## Ir4SiP (P4/mmm, tetragonal)
r2SCAN results
Ir–P nearest-neighbor distance: 2.40 Å
Ir–Si nearest-neighbor distance: 2.43 Å

## Ti2MoCo6Ni3 (R3m, rhombohedral)
r2SCAN results
nearest-neighbour Co–Co distance: 2.42 Å
Mo–Co nearest-neighbor distance: 2.46 Å
Ti–Co nearest-neighbor distance: 2.48 Å
Co–Ni nearest-neighbor distance: 2.50 Å
Ti–Ni nearest-neighbor distance: 2.53 Å